{"compound": "delafossite LaCuO2", "space_group": "R-3m", "system": "Na substituting for La, 1 in 8", "method": "DFT-r2SCAN", "total magnetization of the cell [μB]": 1.999, "largest on-site spin moment [μB]": 0.174}
{"compound": "Br1 H1 O1 Rb2", "space_group": "P2₁/m, #11", "method": "mTASK", "theoretical minimum vertical band gap [eV]": 7.646}
{"compound": "ordered NbGa₁.₅Al₁.₅", "space_group": "P4̄m2, #115", "system": "W incorporated on the Nb sublattice (W_Nb), 1/8 substitution", "method": "BEEF-vdW", "theoretical gap between the highest occupied and lowest unoccupied levels [eV]": 0.000}
{"compound": "Al5 As6 In1", "space_group": "P4̄m2, #115", "method": "DFT-PBEsol", "theoretical largest energy gap near the Fermi level [eV]": 1.255, "theoretical gap between the highest occupied and lowest unoccupied levels [eV]": 1.255}
{"compound": "Al3 Ru1 Ta2(101̄0)", "space_group": "P6₃/mmc, #194", "system": "13.3 Å thick", "method": "DFT-PBEsol", "near-Fermi-level density of states (DOS, window half-width ≈ 0.2 eV) [states/eV per atom]": 0.632}
{"compound": "B1 N1 Ti2(100)", "space_group": "Cmcm, #63", "system": "4.7 Å thick", "method": "DFT-PBEsol", "vacuum work function [eV]": 3.77}
{"compound": "Al4 Nb2 Zr1", "space_group": "I4/mmm, #139", "method": "DFT (LDA)", "theoretical bandgap [eV]": 0.00}
{"compound": "Cu1 Pd8(110)", "space_group": "I4/mmm, #139", "system": "5.8 Å thick", "method": "EAM (force field)", "surface energy per unit area [J m⁻²]": 1.66}
{"compound": "corundum-type titanium sesquioxide", "space_group": "R3̄c, #167", "system": "Cr incorporated on the Ti sublattice (Cr_Ti), dopant: Cr, 25%", "method": "DFT-r2SCAN", "electron spin polarization in an energy window around EF [%]": 7.77, "total magnetization of the cell [μB]": 2.138}
{"compound": "Cd3 S2 Te1(101̄0)", "space_group": "P6₃mc, #186", "system": "3.7 Å thick", "method": "DFT-HSE06", "valence band maximum below the vacuum level [eV]": 5.59}
{"compound": "SrAlNbO5", "space_group": "C2/c", "system": "neutral Sr interstitial, 32-atom cell", "method": "HISS", "theoretical largest energy gap near the Fermi level [eV]": 4.000, "theoretical gap between the highest occupied and lowest unoccupied levels [eV]": 1.837}
{"compound": "ordered Y₂ZnSn₀.₅Si₀.₅N₄", "space_group": "Cm, #8", "method": "DFT-PBEsol", "average distance between Sn and its 5 nearest neighbours [Å]": 2.312, "average distance between Si and its 5 nearest neighbours [Å]": 2.068}
{"compound": "As1 Co1 Nb1(010)", "space_group": "Pnma, #62", "system": "7.4 Å thick", "method": "DFT-r2SCAN", "near-Fermi-level density of states (DOS, window half-width ≈ 0.2 eV) [states/eV per atom]": 0.844}
{"compound": "Co1 Mn3 Mo2", "space_group": "R3̄m, #166", "method": "PET-OMat-S (machine-learned potential)", "C44 [GPa]": 104.6, "polycrystalline Poisson's ratio ν (Hill average)": 0.310, "longitudinal sound speed in the polycrystalline material [km/s]": 6.437, "transverse sound velocity vt of the polycrystalline aggregate [km/s]": 3.380, "Debye temperature derived from elastic moduli [K]": 488.5}
{"compound": "Al8 Pd7 Si1", "space_group": "Fd3̄m, #227", "system": "two solute atoms far from each other", "method": "DFT-HSE06", "near-Fermi-level density of states (DOS, window half-width ≈ 0.4 eV) [states/eV per atom]": 0.216}
{"compound": "Au2 Cu3 Pd3", "space_group": "Cmmm, #65", "method": "DFT-r2SCAN", "formation enthalpy [eV atom⁻¹]": -0.12}